Computed values

1. freestanding (0001)-oriented film of wurtzite ZnO (P63mc, 7 cation layers thick), 2×2 cell, with 2 × (OH⁻ added on the positive face and H⁺ added on the negative face), doped with 1 Ga for Zn and 1 N for O per 36 Å² cell, dopants in the outermost cation layer at the polarization's positive face: r2SCAN+rVV10 (remark: not checked against measurements) average effective coordination number of Ga 4.0, average Ga bond length 1.857 angstrom, mean Ga Bader charge 1.88 e, average number of cation neighbors of N 4, average N bond length 1.960 angstrom, mean N Bader charge -1.44 e